{"compound": "an isolated pair of neutral N and Si atoms", "system": "lowest electronic state found, spin-unrestricted", "method": "scalar-relativistic r²SCAN", "net number of unpaired spins (0.4 Å apart)": 1, "net number of unpaired spins (0.45 Å apart)": 1, "net number of unpaired spins (0.5 Å apart)": 1, "net number of unpaired spins (0.6 Å apart)": 1, "net number of unpaired spins (0.7 Å apart)": 1, "net number of unpaired spins (0.8 Å apart)": 1}
{"compound": "calcium–germanium neutral-atom pair in isolation", "system": "unrestricted formalism, lowest electronic state obtained", "method": "scalar-relativistic r²SCAN", "net number of unpaired spins (2 Å apart)": 2}
{"compound": "argon–cadmium neutral-atom pair in isolation", "system": "unrestricted formalism, lowest electronic state obtained", "method": "scalar-relativistic MP2", "remark": "unlike r2SCAN's", "net number of unpaired spins (0.4 Å apart)": 2, "net number of unpaired spins (0.6 Å apart)": 0.00}
{"compound": "hydrogen–iridium neutral-atom pair in isolation", "system": "unrestricted formalism, lowest electronic state obtained", "method": "scalar-relativistic ωB97M-V", "remark": "unlike r2SCAN's", "net number of unpaired spins (0.6 Å apart)": 2, "net number of unpaired spins (0.7 Å apart)": 2, "net number of unpaired spins (0.8 Å apart)": 2}
{"compound": "an isolated pair of neutral K and Rb atoms", "system": "lowest electronic state found, spin-unrestricted", "method": "scalar-relativistic r²SCAN", "net number of unpaired spins (0.25 Å apart)": 0.00, "net number of unpaired spins (0.3 Å apart)": 0.00, "net number of unpaired spins (0.35 Å apart)": 0.00, "net number of unpaired spins (0.4 Å apart)": 2, "net number of unpaired spins (0.45 Å apart)": 0.00, "net number of unpaired spins (0.5 Å apart)": 0.00}
{"compound": "arsenic–antimony neutral-atom pair in isolation", "system": "unrestricted formalism, lowest electronic state obtained", "method": "scalar-relativistic r²SCAN", "remark": "spin-contaminated, so the true ground state's may differ", "net number of unpaired spins (0.5 Å apart)": 0.00}
{"compound": "silver–indium neutral-atom pair in isolation", "system": "unrestricted formalism, lowest electronic state obtained", "method": "scalar-relativistic LDA", "remark": "unlike r2SCAN's", "net number of unpaired spins (0.6 Å apart)": 2, "net number of unpaired spins (1.5 Å apart)": 0.00}
{"compound": "an isolated pair of neutral K and W atoms", "system": "lowest electronic state found, spin-unrestricted", "method": "scalar-relativistic ωB97M-V", "remark": "unlike r2SCAN's", "net number of unpaired spins (0.9 Å apart)": 1, "net number of unpaired spins (1 Å apart)": 3}
{"compound": "silicon–calcium neutral-atom pair in isolation", "system": "unrestricted formalism, lowest electronic state obtained", "method": "scalar-relativistic r²SCAN", "net number of unpaired spins (0.15 Å apart)": 2, "net number of unpaired spins (0.2 Å apart)": 2, "net number of unpaired spins (0.25 Å apart)": 2, "net number of unpaired spins (0.3 Å apart)": 2, "net number of unpaired spins (0.35 Å apart)": 0.00, "net number of unpaired spins (0.4 Å apart)": 0.00}
{"compound": "hydrogen–tellurium neutral-atom pair in isolation", "system": "unrestricted formalism, lowest electronic state obtained", "method": "scalar-relativistic r²SCAN", "net number of unpaired spins (1.2 Å apart)": 1, "net number of unpaired spins (1.3 Å apart)": 1, "net number of unpaired spins (1.4 Å apart)": 1}
{"compound": "gallium–ruthenium neutral-atom pair in isolation", "system": "unrestricted formalism, lowest electronic state obtained", "method": "scalar-relativistic MP2", "remark": "unlike r2SCAN's", "net number of unpaired spins (1.8 Å apart)": 3, "net number of unpaired spins (2 Å apart)": 3}
{"compound": "nitrogen–oxygen neutral-atom pair in isolation", "system": "unrestricted formalism, lowest electronic state obtained", "method": "scalar-relativistic Hartree-Fock", "remark": "unlike r2SCAN's", "net number of unpaired spins (0.05 Å apart)": 3, "net number of unpaired spins (0.125 Å apart)": 3}